Calculated properties

Compound & Symmetry & System & Functional & Remark & Result \\
\hline
AlGa$_{3}$N$_{2}$P$_{2}$ & Pm & - & SCAN+rVV10 & - & hole mass (harmonic mean over directions) 0.416 m_e; median energy of the optical transitions 5.579 eV \\
Pt5ZnSi & P4/mmm & - & PBEsol & without LO-TO splitting & top optical phonon 384 cm-1 \\
LaSnO & P4/nmm & - & BLYP & - & calculated band gap 0.00 eV \\
Co$_{3}$La$_{2}$MnP$_{4}$ & P$\bar{4}$m2 & on the lattice of La2MnIr3P4 & HSE06 & - & net moment 0.62 μB/atom \\
Fe$_{6}$NbTi$_{5}$ & Immm & - & PBEsol & - & volume 12.6 Å³/atom \\
Ag4Cl2IBr & I-4 & - & HSE06 & - & calculated smallest direct gap 2.582 eV; hole mass (harmonic mean over directions) 0.776 m_e \\
BiRb$_{2}$SbSn$_{2}$ & P3m1 & - & r²SCAN & - & shear modulus (Hill average) 13.22 GPa; Young's modulus (Hill average) 33.16 GPa; elastic constant C11 42.51 GPa; elastic constant C12 16.03 GPa; elastic constant C13 13.44 GPa \\
Cd2SnGeAs4 & I-42m & - & SevenNet-l3i5 (machine-learned potential) & - & elastic constant C44 21.98 GPa; Poisson's ratio (Hill average) 0.342; longitudinal speed of sound in a polycrystal 3.706 km/s; transverse speed of sound in a polycrystal 1.814 km/s; elastic Debye temperature 199.7 K \\